First-principles data

Within DFT-PBE, CuLi2NaS2 (P-6m2) is found to have a computed band gap of 0.54 eV. Ga2In2Se3Te (R3m) was studied in PBE+D3(BJ), where its mean atomic volume equals 28.0 Å³ per atom. Within DFT-PBEsol, AlIn5P3As3 (P3m1) (shear strain of +3.6% between the [11-20] and [1-100] directions) is found to have a strain energy per atom of 3.618 meV atom⁻¹ and a tangential stress of 1.240 GPa. monoclinic SnK2Br6 was studied in DFT-PBEsol, where its mean atomic volume equals 32.5 Å³ per atom. AlHf4N3 (P63/mmc) was studied in DFT-PBEsol, where its average DOS within approximately ±0.4 eV of the Fermi level equals 0.230 states/eV per atom. Nb4Ni2Rb2O13 (C2/m) was studied in PBE+U, where its highest spin moment of any atom equals 1.790 μ_B. Within HSE06@PBE, Ga2SeS (P3m1) (uniaxial strain ∥ [1-100]: +2%, transverse dimensions constant) is found to have a computed direct band gap of 1.665 eV. Sn3SeTe2 (P-3m1) was studied in DFT-PBEsol (remark: without LO-TO splitting), where its ω_max(Γ) equals 142 cm-1.